DFT results

r2SCAN meta-GGA predicts that Si at the Σ5 (310)[001] symmetric tilt grain boundary in fcc Cu (most stable site, one solute atom per 0.81 nm²) has a distance from the Si solute to the nearest Cu atom of 2.38 Å, a net atomic charge of the Si solute (Bader) of 0.09 e and an atomic volume of the Si solute (Voronoi) of 11.0 Å3.